When hexagonal SrHfZn6Ge3 in P-6, no. 174 is calculated with DFT-PBEsol, the density of states N(E) averaged over approximately E_F ± 0.4 eV is 0.266 states/eV per atom. We ran DFT (LDA) on trigonal ZrSnS3Te in P3m1, no. 156 (biaxially strained by -1.5% in the (0001) plane) and found that its density of states N(E) averaged over approximately E_F ± 0.4 eV is 0.267 states/eV per atom, its strain energy is 3.627 meV atom⁻¹ and its average in-plane normal stress (+ tensile, − compressive) is -1.685 GPa. When hexagonal CoNb3S6 in P6322, no. 182 (biaxially strained by +1.5% in the (0001) plane) is calculated with DFT (LDA), the density of states N(E) averaged over approximately E_F ± 0.4 eV is 0.519 states/eV per atom. When monoclinic NiAg11Sn3Sb in Pm, no. 6 is calculated with DFT (LDA), the density of states N(E) averaged over approximately E_F ± 0.4 eV is 0.314 states/eV per atom. We ran vdW-DF2 on AgO2 in Fd-3m (remark: doubtful) and found that its density of states N(E) averaged over approximately E_F ± 0.4 eV is 1.152 states/eV per atom. When Ba2LaCu3O7 in Pmmm (+1.6% biaxial strain in the (001) plane, other dimensions held) is calculated with DFT-PBEsol (remark: doubtful), the density of states N(E) averaged over approximately E_F ± 0.4 eV is 0.385 states/eV per atom. We ran DFT (LDA) on orthorhombic ordered YAlGe0.75Si0.25 in Amm2, no. 38 (biaxially strained by +3% in the (001) plane) and found that its density of states N(E) averaged over approximately E_F ± 0.4 eV is 0.312 states/eV per atom, its strain energy is 19.05 meV atom⁻¹ and its average in-plane normal stress (+ tensile, − compressive) is 5.025 GPa. We ran DFT-PBE on Ta2NbMoCo8 in P3m1 and found that its density of states N(E) averaged over approximately E_F ± 0.4 eV is 1.499 states/eV per atom, its spin polarization near E_F is -9.98 % and its largest on-site spin moment is 0.985 μB.